| crystal | symmetry | case | functional | remark | isotropic ⁷³Ge hyperfine coupling a [MHz] | axial ⁷³Ge hyperfine coupling b (A∥ = a + 2b) [MHz] |
|---|---|---|---|---|---|---|
| diamond-cubic germanium | Fd-3m | Mo on a lattice site (MoGe), at the measured lattice, charge 0, spin 1, about Td symmetry, nucleus: Ge with 4 Ge at 2.45 Å, 4.03 Å from the atom with the most spin, mean of 12 alike | DD-PBE0 on HSE06 geometries | the isotropic part lacks core polarization | -6.40 | -0.35 |
| zinc-blende Si0.5Ge0.5 | F-43m | Hg substituting for Si (HgSi), an ordered alloy, charge +1, spin 3/2, about Td symmetry, nucleus: Ge with 3 Si at 2.38 Å and 1 Hg at 2.59 Å, 2.59 Å from the atom with the most spin, mean of 4 alike | HSE | the ground state is unsure; probably depends on the cell's size; sensitive to the k-mesh; the isotropic part lacks core polarization | -4.52 | -4.40 |
| rutile germanium(IV) oxide | - | Co substituting for Ge (CoGe), charge 0, spin 1/2, about D2h symmetry, nucleus: Ge with 6 O at 1.87 to 1.92 Å, 3.42 Å from the atom with the most spin, mean of 4 alike | HSE | the isotropic part lacks core polarization | -0.91 | -0.05 |
| bixbyite yttrium sesquioxide | - | Ge–H complex (Ge(Y)–H(i)), charge -1, spin 1/2, on the Y site with 6 O at a mean 2.28 Å, about C1 symmetry, nucleus: Ge with 2 O at 1.92 to 1.93 Å, part of the defect and with the most spin | PBEsol on HSE06 geometries | this charge is never the stable one; the isotropic part lacks core polarization | 19.1 | -27.7 |
| hexagonal lanthanum sesquioxide | P-3m1 | Ge–Y complex (GeLa–YLa), charge 0, spin 1/2, about Cs symmetry, nucleus: Ge with 4 O at 1.88 to 1.93 Å, part of the defect and with the most spin | DD-PBE0 on HSE06 geometries | this charge is never the stable one; the isotropic part lacks core polarization | -703 | -12.6 |